A Zn atom (bonded to 3 O and 1 H; to 4 O without the defect; 1.75 Å from the defect) at an O vacancy holding one H (charge -1; as H on metal; the missing O was bonded to 2 Ga and 1 Zn; nearest metals Ga at 1.6 Å, Zn at 1.8 Å, Ga at 3.1 Å, Zn at 3.4 Å and Ga at 3.5 Å) in amorphous Ga-Zn oxide (Ga:Zn = 2:1) was studied in r²SCAN (remark: such values missed their lab check; a learned potential made the glass; metals trap two of the electrons), where its electric quadrupole interaction constant C_Q(⁶⁷Zn) equals 13.4 MHz and its asymmetry parameter η of the electric field gradient tensor equals 0.31.

Within GGA-PBEsol, a kink in the step along [011] on the (100) surface of Ni (Fm-3m) (unreconstructed, from the vicinal (11 -2 1) surface with kinks 7.3 Å apart and terraces 9.0 Å wide) (remark: the same calculation in r2SCAN+rVV10 missed its lab check) is found to have an inverse linear density of thermal kinks estimated at 25 °C with no kink–kink interaction of 210 nm.

Within ωB97M-V/SMD//B3LYP-D4, neutral-water hydrolysis of the Si-N bond of SiF₂-NH in the SiF₂NH(SiH₂NH)₃ ring (a silicon nitride cluster) (extra explicit H2O: 3, medium: pure water, mechanism: associative) (remark: this method missed its lab check) is found to have a relative electronic energy of intermediate 3 (adduct, separated reactants as zero) of -61.3 kJ mol⁻¹, an electronic energy change from the isolated reactants to the fourth TS (cleavage of the silicon–nitrogen bond) of -37.0 kJ mol⁻¹ and a relative electronic energy of the product complex (separated reactants set to zero) of -86.6 kJ mol⁻¹.

An O atom (bonded to 1 In and 3 Zn; 2.90 Å from the defect) at an O vacancy (charge +2; the missing O was bonded to 1 In and 2 Zn; nearest metals Zn at 2.1 Å, Zn at 2.1 Å, In at 2.5 Å, In at 3.4 Å and Zn at 3.5 Å) in In-Zn-O in the amorphous phase (In:Zn at. ratio 1:1) was studied in HSE06 on r2SCAN geometries (remark: such values missed their lab check; a learned potential made the glass), where its C_Q (e²qQ/h) of ¹⁷O equals -2.44 MHz.

Within HSE06 ΔSCF on r2SCAN geometries, Be on C's site next to Sn on C's site in C (Fd-3m) (charge 0, atom: Be with 6 C at 1.66 to 1.89 Å and 1 Sn at 2.06 Å, part of the defect) (remark: such values missed their lab check, which had only other elements; one k-point can split like atoms by about 0.3 eV) is found to have a Be 1s core-level binding energy shift relative to substitutional Be on the C site in charge state -2 of 7.24 eV.

Within harmonic transition-state theory on optB88-vdW//rev-vdW-DF2, the H-transfer step from adsorbed CH₃C(CH₂)(CH₃)NH₂ to the W(110) surface, CH₃C(CH₂)(CH₃)NH₂* → CH₃C(CH)(CH₃)NH₂* + H* (remark: the same calculation in rev-vdW-DF2 missed its lab check on barriers) is found to have a log10 of the forward rate constant in s⁻¹ at 200 °C of 8.4, a log10 of the forward rate constant in s⁻¹ at 300 °C of 9.2, a log10 of the forward rate constant in s⁻¹ at 400 °C of 9.9 and a log10 of the reverse rate constant in s⁻¹ at 300 °C, per site at unit coverages of 2.5.

An Al atom (bonded to 3 N at 1.76 to 1.89 Å; 2.2 Å from the defect's centre; 1.1 Å into the Al0.25Ga0.75N from the interface at the N face (000-1) of Al0.25Ga0.75N) at an N vacancy (charge +1; 3.3 Å into the Al0.25Ga0.75N from the interface at the N face (000-1) of Al0.25Ga0.75N) in a stack of Si₃N₄/Al₀.₂₅Ga₀.₇₅N structure with polar interfaces was studied in r2SCAN ΔSCF on HSE06 geometries (remark: atoms' shifts narrowly missed their lab check; one small model of the interface; the frozen core made Al's shifts 12% off in test molecules), where its Al 2p XPS peak shift towards higher binding energy from the mean peak position inside defect-free Al₀.₂₅Ga₀.₇₅N equals 0.90 eV.

a freestanding Hf₀.₅Zr₀.₅O₂ membrane with (001) faces and 6 cation layers, derived from the monoclinic P21/c polymorph (Hf and Zr in alternate planes, 2×1 cell, bare, doped with 1 Ta for Hf and 1 N for O per 53 Å² cell, dopants in the second cation layer at the face with the lower vacuum level before doping) was studied in r2SCAN on r2SCAN+rVV10 geometries (remark: not checked against measurements), where its solution energy, taking up monoclinic TaON and giving off monoclinic HfO₂ equals 0.407 eV per Ta and its change in vacuum level difference upon doping (initially higher-E_vac face minus initially lower-E_vac face) equals 0.21 eV.